{"compound": "single-silanol-terminated (101) surface of α-cristobalite SiO2 with a hydroxyl density of 4.9 nm⁻²", "system": "etch step (*NH)2(*O)SiF + HF(g) + HF(g) → (*NH)2SiF2 + *OH + HF(g) (HF breaking the Si-O back bond, with a second HF as the proton's relay; NH in place of two of the site's O neighbours), in-plane cell area of 1.63 nm²", "method": "HSE06-D3(BJ)//r2SCAN+rVV10", "remark": "r2SCAN+rVV10 missed its lab check on barriers; a higher saddle may lie on the way; the saddle covers only a later part of the step", "E_act (adsorbed reactants → TS) [eV]": 2.09, "ΔETS vs. isolated reactants [eV]": 0.78}
{"compound": "β-ZrF4(-111)", "system": "ligand transfer F* + SOCl2 → Cl* + SOFCl, which hands Cl to a top Zr atom (originally bonded to 6 F), 1.80 nm² cell", "method": "r2SCAN+rVV10", "remark": "this method missed its lab check on barriers; the barrier may be largely the molecule's release from another site", "E(TS) − E(adsorbed state) [eV]": 1.42, "ΔETS (relative to the separated reactants) [eV]": 0.70, "transition-state energy relative to the adsorbed products [eV]": 0.01}
{"compound": "GaAs(110) with adsorbed OH (one per top Ga) and H (one per top As)", "system": "reaction O-H* + InMe3 → O-InMe2* + CH4 (first ligand exchange), surface supercell of 1.35 nm²", "method": "rev-vdW-DF2//r2SCAN+rVV10", "remark": "r2SCAN+rVV10 missed its lab check on barriers", "barrier height referenced to the adsorbed state [eV]": 0.69, "energy of the transition state above the separated reactants [eV]": -0.23, "energy barrier of the reverse surface reaction, from adsorbed products [eV]": 1.52}
{"compound": "F/Ge(100)-(2×1) with F-Ge-Ge-F dimers", "system": "etch step (*Ge)2(*GeF)GeF + H2O(g) + H2O(g) → (*Ge)2(*GeF)Ge(OH) + HF(g) + H2O(g) (H2O replacing F, with a second H2O as the proton's relay), in-plane cell area of 1.28 nm²", "method": "HSE06-D3(BJ)//r2SCAN+rVV10 with a ωB97M-V cluster correction", "remark": "r2SCAN+rVV10 missed its lab check on barriers", "E_act (adsorbed reactants → TS) [eV]": 0.44, "ΔETS vs. isolated reactants [eV]": -0.92, "backward activation energy Ea,b (adsorbed products as reference) [eV]": 0.20, "overall barrier height (greatest energy of any state above any preceding one, desorption steps included) [eV]": 1.52}
{"compound": "MgF2(110)", "system": "ligand transfer F* + SiHCl(CH3)2 → H* + SiFCl(CH3)2, which hands H to a top Mg atom (originally bonded to 5 F), 1.58 nm² cell", "method": "HSE06-D3(BJ)//r2SCAN+rVV10", "remark": "r2SCAN+rVV10 missed its lab check on barriers; a lower path may exist; the barrier may be largely the molecule's release from another site", "E(TS) − E(adsorbed state) [eV]": 1.64, "ΔETS (relative to the separated reactants) [eV]": 0.57, "reverse reaction barrier with an intermediate as the initial state [eV]": 0.06}
{"compound": "monoclinic HfO2(001) bearing 7.6 bridging OH per nm² (hydroxylated)", "system": "reaction O-H* + O-TiCl3* → (O)2TiCl2* + HCl (later ligand exchange; following O-H* + TiCl4 → O-TiCl3* + HCl; the grafted Ti is bonded to two O and one OH of the surface), simulation cell of area 1.06 nm²", "method": "RPBE//r2SCAN+rVV10", "remark": "r2SCAN+rVV10 missed its lab check on barriers; no saddle was found", "barrier height ΔE‡ [eV]": 1.34}
{"compound": "β-Si3N4(0001) facet functionalized with F at 6.0/nm² and NH at 6.0/nm²", "system": "ligand transfer F* + SOCl2 → Cl* + SOFCl, which hands Cl to a top Si atom (originally bonded to 3 N and 1 F), cell area 1.50 nm²", "method": "rev-vdW-DF2//r2SCAN+rVV10", "remark": "r2SCAN+rVV10 missed its lab check on barriers; a lower path may exist", "E(TS) − E(adsorbed state) [eV]": 2.61, "ΔETS (relative to the separated reactants) [eV]": 2.23, "transition-state energy relative to the adsorbed products [eV]": 1.85, "overall barrier height with desorption, max(Ej − Ei) for state j after state i [eV]": 2.61}
{"compound": "unpassivated MgO(100) surface", "system": "etch step SF4(g) → F (on 1 Mg) + SF3 (on 2 Mg and 1 O), with the surface's Mg-O parted (SF4 breaking its S-F bond), in-plane cell area of 1.41 nm²", "method": "rev-vdW-DF2//r2SCAN+rVV10", "remark": "not checked against measurements; a barrierless path may exist; the path starts from an adduct; the saddle covers only a later part of the step", "E_act (adsorbed reactants → TS) [eV]": 0.66, "ΔETS vs. isolated reactants [eV]": -0.63}
{"compound": "OH-covered a-InGaZnO4 with 6.9 OH sites per nm²", "system": "reaction O-ZnMe* + H2O → O-Zn(OH)* + CH4 (co-reactant's ligand exchange; following O-H* + ZnMe2 → O-ZnMe* + CH4; the grafted Zn is bonded to two O of the surface), simulation cell of area 1.16 nm²", "method": "RPBE//r2SCAN+rVV10", "remark": "r2SCAN+rVV10 missed its lab check on barriers; a lower path may exist; one patch of a glass that a learned potential made; the barrier may be largely the molecule's release from another site", "E_act (adsorbed reactants → TS) [eV]": 1.63, "ΔETS (vs. separated reactants) [eV]": 1.44, "reverse energy barrier from the product state before desorption [eV]": 0.87}
{"compound": "otherwise clean GaSb(110)", "system": "reaction SH* → S* + H* (decomposition of an adsorbed fragment; the group's H moves to a surface Sb atom that is three or more bonds from its site, and its S atom bonds to a surface Sb atom that is bonded to its site) at two bonded surface atoms (Ga-SH and Sb-H), 1.58 nm² cell", "method": "r2SCAN+rVV10", "remark": "this method missed its lab check on barriers", "forward reaction barrier, Ea,fwd [eV]": 1.86, "backward reaction barrier [eV]": 0.12}
{"compound": "ScF3(100) surface at its five-coordinated site", "system": "ligand transfer F* + HCOOH → HCOO* + HF, which hands HCOO to a top Sc atom (originally bonded to 5 F), cell area 1.62 nm²", "method": "rev-vdW-DF2//r2SCAN+rVV10", "remark": "r2SCAN+rVV10 missed its lab check on barriers; a lower path may exist", "E(TS) − E(adsorbed state) [eV]": 1.70, "ΔETS (relative to the separated reactants) [eV]": 0.11, "transition-state energy relative to the adsorbed products [eV]": 1.35}
{"compound": "Si0.5Ge0.5(100)-(2×1) slab whose dimer atoms each carry one H", "system": "reaction Si-H* + AlCl3 → Si-AlCl2* + HCl (ligand exchange on a hydrogen-ended surface), surface supercell of 1.22 nm²", "method": "rev-vdW-DF2//r2SCAN+rVV10", "remark": "not checked against measurements; one random arrangement of the alloy", "barrier height referenced to the adsorbed state [eV]": 1.37, "energy of the transition state above the separated reactants [eV]": 0.67, "energy barrier of the reverse surface reaction, from adsorbed products [eV]": 0.31, "overall kinetic barrier for reaction and desorption (largest cumulative climb between any state and a later one) [eV]": 1.54}
{"compound": "Si(100)-2×1 fully terminated by H–Si–Si–H dimers", "system": "reaction Si-H* + Al2Me6 → Si-Al2Me5* + CH4 (ligand exchange on a hydrogen-ended surface), simulation cell of area 1.18 nm²", "method": "RPBE//r2SCAN+rVV10", "remark": "not checked against measurements", "E_act (adsorbed reactants → TS) [eV]": 1.85, "ΔETS (vs. separated reactants) [eV]": 2.24, "reverse energy barrier from the product state before desorption [eV]": 2.20, "overall kinetic barrier (largest E_later − E_earlier over all pairs of states, counting desorption) [eV]": 2.24}
{"compound": "bare Au(111)", "system": "etch step SF6(g) → F (on 2 Au) + SF5 (on 2 Au), where the SF5 is held only through its F, with no bond from its S to the surface (SF6 breaking its S-F bond), 1.16 nm² cell", "method": "rev-vdW-DF2//r2SCAN+rVV10", "remark": "not checked against measurements; a higher saddle may lie on the way; the saddle covers only a later part of the step; the saddle may be that of another motion", "E(TS) − E(adsorbed state) [eV]": 0.40, "ΔETS (relative to the separated reactants) [eV]": 0.23, "max_(i<j) (Ej − Ei) along the reaction path [eV]": 0.40}
{"compound": "unpassivated Ag(111) surface", "system": "reaction MoO2Cl2 → MoO2Cl* + Cl* (dissociative adsorption), surface supercell of 1.15 nm²", "method": "RPBE//r2SCAN+rVV10", "remark": "r2SCAN+rVV10 missed its lab check on barriers; the saddle may be that of another motion", "reaction barrier, largest energy increase from a minimum to a saddle [eV]": 0.19, "reverse reaction barrier, largest minimum-to-saddle-point rise [eV]": 0.09}
{"compound": "LiF(100)", "system": "ligand transfer F* + Ga(CH3)3 → CH3* + GaF(CH3)2, which hands CH3 to a top Li atom (originally bonded to 5 F), 1.18 nm² cell", "method": "HSE06-D3(BJ)//r2SCAN+rVV10", "remark": "r2SCAN+rVV10 missed its lab check on barriers; no saddle was found; the ligand ends on another atom", "E(TS) − E(adsorbed state) [eV]": 3.13}